DFT results

HSE06-D3(BJ)//r2SCAN+rVV10 predicts that the reaction O-Ta(OEt)4* + H2O → O-Ta(OH)(OEt)3* + EtOH (co-reactant's ligand exchange; following O-H* + Ta(OEt)5 → O-Ta(OEt)4* + EtOH; the grafted Ta is bonded to one O and one OH of the surface) on α-cristobalite SiO2(101) with 4.9 single silanols per nm² (1.63 nm² cell) (remark: r2SCAN+rVV10 missed its lab check on barriers; the path ends above the lowest product, and the step's own rise may be far lower) has an overall barrier (largest rise from any state to a later one, desorption included) of 1.34 eV.
HSE06 gives S on O's site next to Ti on Hf's site in monoclinic HfO2 in P21/c (charge +1, spin 1/2, on the O site with 3 Hf at a mean 2.08 Å, about C1 symmetry, nucleus: O with 3 Hf at 2.07 to 2.13 Å, 3.05 Å from the atom with the most spin) (remark: this charge is never the stable one) an isotropic ¹⁷O hyperfine coupling a of -6.39 MHz, an axial ¹⁷O hyperfine coupling b (A∥ = a + 2b) of -3.92 MHz, a quadrupole coupling eQVzz/h of ¹⁷O of 1.90 MHz, a field-gradient asymmetry η of 0.58, a net spin on the atom (in its Voronoi cell) of 0.027 electrons and a net s spin on the atom (in its PAW sphere) of 0.001 electrons.